Simulation summary

compound  case  theory  remark  initial-state Zn 1s binding-energy shift (relative to its element's mean in the defect-free film) [eV]  initial-state Zn 1s binding-energy shift (relative to the same atom without the defect) [eV]
amorphous InGaZnO4  Zn atom (bonded to 4 O; 2.98 Å from the defect) at an O vacancy (charge +2; the missing O was bonded to 2 Ga and 1 Zn; nearest metals Ga at 2.1 Å, Zn at 2.2 Å, Ga at 2.6 Å, Zn at 3.0 Å and In at 3.2 Å)  DFT-r2SCAN  not checked against measurements; a learned potential made the glass; without the cell's charged background, about 0.2 eV higher per unit of positive charge; with the core hole its sign may differ  0.30  0.10